[RPBE] N diffusion along the coincidence interface of Rh(111) with N-terminated TiN(111), near-coincidence 16:13 cell, rotated through 13.9°, TiN layer under -0.4% and -0.4% in-plane strain (remark: the same calculation in r2SCAN missed its lab check; an idealized interface): energy of substitutional N above the most favourable N configuration there = 0.00 eV, energy of the N interstitial relative to the lowest-energy N configuration there = 0.21 eV